{"formula": "Cd3ZnSe4", "sg": "Pc", "xc": "PET-OMat-S (machine-learned potential)", "heat of formation [eV per atom]": -0.6}